tetragonal PtS, +2% [100] uniaxial strain by evGW0@r2SCAN → computed band gap 1.38 eV; vs experiment: PtS (tetragonal, B17, P42/mmc): band gap 0.64 eV (polycrystal, thermal gap, p-type)